First-principles data

Task: estimate the HISS result for N occupying the oxygen site in amorphous 1:3:2 In-Ga-Zn oxide (avg. over sites) (remark: a learned potential made the glass; not checked against measurements, and a related check on crystals missed; a single hole may be bound too weakly).
Answer: (+/0) thermodynamic transition level below the conduction band edge 1.74 eV, (0/-) thermodynamic transition level below the conduction band edge 1.44 eV, (+/0) thermodynamic transition level above the valence band edge 2.02 eV and (0/-) thermodynamic transition level above the valence band edge 2.31 eV

Task: estimate the HISS result for F occupying the oxygen site in amorphous 2:2:1 In-Ga-Zn oxide (avg. over sites) (remark: a learned potential made the glass; not checked against measurements; some sites trap no further electrons; some of its traps are shallow in r2SCAN, and may ionise in a larger cell).
Answer: (+/-) thermodynamic transition level below the conduction band edge -0.42 eV